Calculated properties

CoAg (P-6m2) by RPBE → magnetization M 0.91 Bohr magnetons per atom
Co2Sb (P4/nmm), (100) surface, 5.6 Å slab by PBEsol → magnetization M 0.78 Bohr magnetons per atom
MnNbP2 (P-3m1), (10-10) surface, 8.6 Å slab by PBE → magnetization M 0.74 Bohr magnetons per atom
Co4SiGe (P21/m), (010) surface, 3.7 Å slab by PBEsol (remark: doubtful) → magnetization M 0.81 Bohr magnetons per atom
CoFe (P2/c), (001) surface, 8.0 Å slab by r2SCAN → magnetization M 2.37 Bohr magnetons per atom
VSe (P63/mmc), (11-20) surface, 7.3 Å film by PBE (remark: not the ground state) → magnetization M 1.31 Bohr magnetons per atom
V2FeCoPd6Ni6 (I-42m) by PBEsol → magnetization M 0.53 Bohr magnetons per atom
MnFe5 (P2/m), (100) surface, 9.6 Å slab by PBEsol (remark: doubtful) → magnetization M 1.80 Bohr magnetons per atom
fcc nickel, (111) surface, 10.2 Å slab by LDA → magnetization M 0.64 Bohr magnetons per atom
EuCd2As2 (P-3m1), (0001) surface, 21.8 Å film by PBEsol → magnetization M 1.39 Bohr magnetons per atom
Fe2SeTe (P4mm) by rev-vdW-DF2 → magnetization M 0.87 Bohr magnetons per atom
TaFe3 (Fm-3m) by r2SCAN+rVV10 → magnetization M 1.43 Bohr magnetons per atom
monoclinic chromium(III) chloride, two-dimensional (2D) nanosheet, 2L by HSE06 → magnetization M 0.75 Bohr magnetons per atom
hexagonal Fe3Ge, (0001) surface, 8.3 Å slab by PBEsol → magnetization M 1.59 Bohr magnetons per atom
TiFeB2 (Pmn21), (110) surface, 8.0 Å slab by PBE (remark: not the ground state) → magnetization M 0.18 Bohr magnetons per atom
MnPdTe2 (P-3m1) by PBEsol → magnetization M 0.87 Bohr magnetons per atom
LaMnAs (P4/nmm), (100) surface, 6.0 Å film by r2SCAN+rVV10 → magnetization M 0.65 Bohr magnetons per atom
FeCoNi, (100)-oriented film, ~12 Å slab cut parallel to {0001} of the hexagonal parent structure, with Pt occupying the outermost Co sites by PBE → magnetization M 1.28 Bohr magnetons per atom
VNbO4 (P-421m) by RPBE → magnetization M 0.33 Bohr magnetons per atom
manganese aluminum boride MAB phase (Cmmm), (100) surface, 7.2 Å slab by PBEsol → magnetization M 0.57 Bohr magnetons per atom
FeNi3B2 (Fmm2), (110) surface, 7.2 Å slab by PBEsol (remark: not the ground state) → magnetization M 0.42 Bohr magnetons per atom
CoNi4Al3Si2 (Amm2) by SCAN → magnetization M 0.08 Bohr magnetons per atom
gadolinium oxyselenide (Gd2O2Se) (P-3m1), (11-20) surface, 5.8 Å slab by PBEsol → magnetization M 2.80 Bohr magnetons per atom
neodymium cuprate (Nd2CuO4) (I4/mmm), (100) surface, 3.9 Å slab by r2SCAN → magnetization M 0.90 Bohr magnetons per atom
tetragonal rutile vanadium dioxide, (001) surface, 5.6 Å slab by vdW-DF → magnetization M 0.33 Bohr magnetons per atom
MnNiP (Pnma), (010) surface, 5.2 Å slab by PBE → magnetization M 1.10 Bohr magnetons per atom
Fe2Ni3, (100)-oriented film, ~7 Å slab cut parallel to the {211} planes of the cubic parent structure by PBE → magnetization M 1.54 Bohr magnetons per atom
CeNi2As2 (I4/mmm), (100) surface, 8.0 Å slab by PBEsol → magnetization M 0.13 Bohr magnetons per atom
PbBiFeTiO6 (Imm2) by HSEsol → magnetization M 0.50 Bohr magnetons per atom
rhombohedral bismuth ferrite (R3c) by PBEsol (remark: not the ground state) → magnetization M 0.74 Bohr magnetons per atom; vs measured: BiFeO3 (perovskite): saturation moment per atom 0.01 μB (in a saturating field, 5 K, weak ferromagnetism of canted antiferromagnet, epitaxial film, SQUID magnetometry)
CoPt2Ni (Pmmm), (110) surface, 4.3 Å slab by PW91 → magnetization M 0.90 Bohr magnetons per atom
MnFeRh2 (Fm-3m) by PBEsol (remark: doubtful) → magnetization M 2.16 Bohr magnetons per atom